{"compound": "O-precovered Rh(111) (9.9 O per nm²) with adsorbed RhF6", "system": "periodic surface cell of 1.01 square nanometres", "method": "r2SCAN+rVV10//rev-vdW-DF2", "remark": "the same calculation in rev-vdW-DF2 missed its lab check on clean surfaces; the energy of spin polarization is rev-vdW-DF2's; the layer rearranges into a higher form than its reference, and a lower one may exist; the search may have missed a lower arrangement of the layer; the slab's lower magnetic state isn't used", "adsorption energy, with more negative values meaning stronger binding [eV]": -3.03, "E_ads − E_ads(clean surface), positive if weaker [eV]": 1.69}
{"compound": "solid CuCl2", "space_group": "C2/m", "system": "etch reaction CuCl2(s) + CNCH3(g) → CuCl2(CNCH3)(g)", "method": "HSE06-D3(BJ)//r2SCAN+rVV10", "remark": "only r2SCAN+rVV10 has a lab check's verdict", "energy change of the overall reaction per etched atom [eV]": 0.77}
{"compound": "w-AlN", "system": "Ti–Zn complex (Ti_{Al}–Zn_{Al}), charge -1, spin 1/2, about Cs symmetry, nucleus: Al with 4 N at 1.86 to 1.89 Å, 3.01 Å from the atom with the most spin, mean of 2 alike", "method": "PBEsol on HSE06 geometries", "remark": "the isotropic part lacks core polarization", "isotropic hyperfine parameter a for ²⁷Al [MHz]": 17.4, "²⁷Al anisotropic hyperfine constant b (A∥ = a + 2b) [MHz]": 0.64}
{"compound": "gaseous SbCl2(OEt)", "system": "name: dichloro(ethoxo)antimony", "method": "G0W0@ωB97X-D3(BJ)//ωB97X-D3(BJ)", "remark": "not checked against measurements", "EB of occupied level 8 (numbered from the HOMO, degenerate levels grouped) [eV]": 13.4, "EB of occupied level 9 (numbered from the HOMO, degenerate levels grouped) [eV]": 13.9, "EB of occupied level 10 (numbered from the HOMO, degenerate levels grouped) [eV]": 13.9, "EB of occupied level 11 (numbered from the HOMO, degenerate levels grouped) [eV]": 14.6, "EB of occupied level 12 (numbered from the HOMO, degenerate levels grouped) [eV]": 15.8, "EB of occupied level 13 (numbered from the HOMO, degenerate levels grouped) [eV]": 16.4}
{"compound": "amorphous ternary oxide containing indium and zinc in a mole ratio of 2 to 1", "system": "O atom (of a hydroxyl; neighbours Zn at 1.96 Å (which has 4 O), In at 2.18 Å (6 O); H at 0.979 Å; 0.98 Å from the defect) at interstitial H (charge +1; as a hydroxyl; nearest metals Zn at 2.4 Å, Zn at 2.5 Å, In at 2.6 Å, Zn at 2.6 Å and Zn at 3.0 Å), broadened by 1 eV, energy scale aligned to the experimental peak of ZnO", "method": "LAK with a full core hole on r2SCAN geometries", "remark": "such values missed their lab check; a learned potential made the glass", "X-ray absorption onset E_onset at the O K edge (0.25 Mb criterion) [eV]": 533.32, "centroid energy of the O K-edge absorption spectrum between 528 and 548 eV [eV]": 539.09, "O K-edge XAS peak position (1st of 2 peaks) [eV]": 535.8, "hν at the 2nd of 2 O K-edge absorption maxima [eV]": 537.3}
{"compound": "adsorbed cyclo-CCCHCH(O)CHCH on the (100) surface of iridium", "method": "rev-vdW-DF2", "remark": "this method missed its lab check", "ΔEf (vs. H2O(g), CH4(g), H2(g)) [eV]": 5.92}
{"compound": "gaseous Ge(hmds)2", "system": "name: bis(bis(trimethylsilyl)amido)germanium", "method": "G0W0@ωB97X-D3(BJ)//ωB97X-D3(BJ)", "EB of occupied level 1 (numbered from the HOMO, degenerate levels grouped) [eV]": 8.0, "EB of occupied level 2 (numbered from the HOMO, degenerate levels grouped) [eV]": 9.1, "EB of occupied level 3 (numbered from the HOMO, degenerate levels grouped) [eV]": 9.4, "EB of occupied level 4 (numbered from the HOMO, degenerate levels grouped) [eV]": 10.3, "EB of occupied level 5 (numbered from the HOMO, degenerate levels grouped) [eV]": 10.6, "EB of occupied level 6 (numbered from the HOMO, degenerate levels grouped) [eV]": 10.8}
{"compound": "amorphous Ga-Zn oxide (Ga:Zn = 1:2)", "system": "O atom (bonded to 2 Ga and 1 Zn; 3.84 Å from the defect) at interstitial H (charge -1; as H on metal; nearest metals Zn at 1.6 Å, Zn at 2.0 Å, Zn at 2.4 Å, Ga at 2.5 Å and Ga at 2.9 Å)", "method": "HSE06 on r2SCAN geometries", "remark": "such values missed their lab check; a learned potential made the glass; usually not the lowest form at this charge; includes a lasting rearrangement of the glass", "¹⁷O C_Q [MHz]": 6.15}
{"compound": "dissociation of adsorbed MoF5 into MoF4* and F* on Si-terminated MoSi2(112) (tetragonal phase) bearing 6.5 CH3 per nm²", "system": "periodic surface cell of 1.24 square nanometres", "method": "harmonic transition-state theory on r2SCAN+rVV10//rev-vdW-DF2", "remark": "the same calculation in rev-vdW-DF2 missed its lab check on clean surfaces' barriers; the surface itself rearranges; the layer rearranges into a higher form than its reference, and a lower one may exist; the layer has a lower arrangement that the search missed; the saddle has no imaginary mode on a rigid slab; may include a further rebuilding of the surface; may be too fast, as any rise to the separated fragments isn't counted", "log10 kf(200 °C) in s⁻¹": 1.6, "log10 kf(300 °C) in s⁻¹": 3.4, "log10 kf(400 °C) in s⁻¹": 4.8}
{"compound": "C1 Si1", "space_group": "P63mc", "system": "C primary knock-on atom (PKA), polytype 4H, site: one of the inequivalent positions, coordination: 4 Si, cell: 192 atoms at 0 K, recoil direction: [-1 0.52 0.48 0.73], angle to bonded-neighbor direction: 45°, impact parameter: 0.9 Å to Si lying 4.3 Å ahead", "method": "r2SCAN molecular dynamics", "largest single-atom E_kin excluding the struck atom, following a recoil of 29.7 eV [eV]": 2.8}
{"compound": "amorphous oxide with a metal composition of In:Ga:Zn = 1:1:2", "system": "O atom (bonded to 2 In and 1 Ga; 3.96 Å from the defect) at interstitial H (charge -1; as a hydroxyl; nearest metals Ga at 2.3 Å, Zn at 2.5 Å, Ga at 2.5 Å, Ga at 2.8 Å and Zn at 3.0 Å)", "method": "r2SCAN meta-GGA", "remark": "not checked against measurements; a learned potential made the glass; metals trap two of the electrons, and in HSE06 such forms are almost never as stable as charge +1; includes a lasting rearrangement of the glass; without the cell's charged background, about 0.2 eV higher per unit of positive charge; with the core hole its sign may differ", "initial-state O 1s core-level binding energy shift relative to the O average in the defect-free film [eV]": -0.33, "initial-state O 1s core-level binding energy shift relative to the same atom in the defect-free structure [eV]": -0.30}
{"compound": "freestanding (001)-oriented HfO2 thin film 4 cation layers thick, cut from the ferroelectric orthorhombic Pca2_1 phase", "system": "polar axis: c, supercell: 1×2, negative-to-positive face transfer: 1 O²⁻ per 52 Å²", "method": "r2SCAN+rVV10", "remark": "not checked against measurements; it may have no barrier to the lower form; only metastable; the k-mesh can miss a band edge", "surface ionization energy at the positive end of the polarization [eV]": 6.54, "IP on the negative side of the polarization [eV]": 7.42, "electron affinity (EA) on the face with positive polarisation charge [eV]": 3.13, "electron affinity of the negative polar surface [eV]": 4.01, "computed energy gap (counting any surface states) [eV]": 3.41}